PdSO3 (C2/m) / r2SCAN+rVV10 / computed band gap: 1.23 eV
K3AsS3 (P2_13) / DFT-HSE06 / computed band gap: 3.57 eV